First-principles data

According to r²SCAN, Ag$_{7}$Mg$_{7}$Fe$_{3}$AlO$_{3}$F$_{27}$ [P3] has a maximum local magnetic moment of 3.69 μ_B, a J$_{s}$ of 0.00 T and an energetic preference for ferromagnetism over the lowest-lying alternative ordering of -314 meV per magnetic atom.